* SiC [Cmc21]: HSE06 hybrid DFT calculated least direct gap 3.62 eV; vs experiment: SiC (cubic, F-43m): smallest direct gap 6.0 eV (300 K)
* TaVN [P3m1]: r2SCAN meta-GGA magnetic moment 0.00 μB per atom
* Zr5TiAl2 [I4/mmm]: r2SCAN meta-GGA calculated band gap 0.00 eV
* Hf2Si2SeS [P4/nmm]: r2SCAN meta-GGA volume 17.5 Å³ per atom